Simulation summary

Crystal, Symmetry, Case, Theory, Remark, Workfunction [eV]
SnBiSbTe4, -, "Sn_Sb⁰ defect in a sheet, supercell of 28 atoms", DFT-r2SCAN, doubtful, 5.04
Hf2CSn(11-20) slab, R3m, t_film = 6.6 Å, DFT-HSE06, -, 3.61
Zr4TiZn intermetallic, Cmmm, "(010) facet, t_film = 12.9 Å", DFT-PBEsol, -, 4.04
calcium palladium arsenide Ca3Pd2As4, C2/m, "(110) facet, t_film = 8.1 Å", DFT-PBEsol, -, 3.70
TaRh2Ni intermetallic, I4/mmm, "(100) facet, t_film = 3.9 Å", DFT-PBEsol, -, 4.79
Au2GaSn2, Cmc21, "(010) surface, 13.0 Å film", r2SCAN+SOC, -, 4.27
SrAl2 intermetallic, P6/mmm, "(11-20) facet, t_film = 11.6 Å", DFT-PBEsol, -, 3.75
TaIr, I41/amd, "(101) surface, 10.6 Å film", DFT-PBEsol, -, 4.90